1. Au6Si2O7 (space group C2/m): MACE-MPA-0 (machine-learned potential) (remark: without LO-TO splitting) highest optical phonon frequency at Γ 1039 cm⁻¹
2. trigonal Hf2SnTe10V2 (space group P-3m1, #164): rVV10 (remark: without LO-TO splitting) highest optical phonon frequency at Γ 219 cm⁻¹
3. W4IrPt3 (space group Fmm2): PET-OMat-S (machine-learned potential) (remark: without LO-TO splitting) highest optical phonon frequency at Γ 194 cm⁻¹
4. K3VTe4 (space group I-43m): PET-OMAD-S (machine-learned potential) (remark: without LO-TO splitting) highest optical phonon frequency at Γ 300 cm⁻¹